According to LDA, SnSSe on SnS2 with the Se plane at the interface (Se-Sn-S upward), sliding from AbC AbC to AbC BcA stacking (stacking listed bottom to top, anions in uppercase, layers strained to a common in-plane lattice constant) (remark: not checked against measurements) has a lattice constant of 3.656 Å, a change in the electrostatic potential step (vacuum above minus below) of -87.8 mV, a switchable 2D polarization (half the magnitude of the change in the vertical dipole per area) of 0.389 pC/m, a sliding barrier (out of AbC AbC stacking) of 34.40 meV per unit cell, a sliding barrier per area (out of AbC AbC stacking) of 2.971 meV/Å² and a sliding barrier (out of AbC BcA stacking) of 7.34 meV per unit cell.